First-principles data

CuNbO3 [C2/m] was studied in DFT-HSE06, where its min. optical phonon freq. at Γ (imag. as negative) equals 41.93 cm⁻¹.
orthorhombic GeZr₃C₃Sn [Pmm2] was studied in r2SCAN+rVV10, where its min. optical phonon freq. at Γ (imag. as negative) equals 36.78 cm⁻¹.